DFT results

[HSE06@PBE] HfZrS4 (space group P-3m1), -4.5% uniaxial strain along [1-100], other dimensions held: calculated band-gap energy = 1.3 eV
[SCAN] ReWMo2O12 (space group #107), +2.4% uniaxial strain along [001], other dimensions held (remark: doubtful): DOS within ~0.4 eV of EF = 0.141 states/eV per atom
[r2SCAN+D3(BJ)] Li4AgCl5 (space group #166): hole conductivity effective mass (directional harmonic mean) = 3.050 m_e
[PET-OMat-S (machine-learned potential)] TaCoCu (space group Cmcm): compression modulus = 188 GPa
[PBEsol] cubic SrZrO3 (space group Pm-3m): polycrystalline Poisson's ratio ν (Hill average) = 0.259, longitudinal sound velocity vl (polycrystalline) = 7.386 km s⁻¹, speed of sound (shear waves, polycrystal) = 4.212 km s⁻¹, elastic Debye temperature θD = 576.5 K [measured: SrZrO3 (Pnma): Poisson's ratio 0.25]
[r2SCAN] La5Pb3C (space group #193): mean atomic volume = 31 Å³/atom
[PBEsol] CuAu-ordered Al0.5Ga0.5N, -2% biaxial strain in the (001) plane: cell length a = 3.080 angstrom, c-axis length = 4.519 angstrom, ρ = 4.833 g/cm³, average nearest-neighbor distance = 1.897 angstrom, shortest Al–X distance (X in the first shell) = 1.884 angstrom, distance from Al to its farthest first-shell neighbor = 1.884 angstrom
[HSE06@PBE] LiAlZr2Se6 (space group #25), at 2 GPa: calculated direct gap Eg,dir = 1.787 eV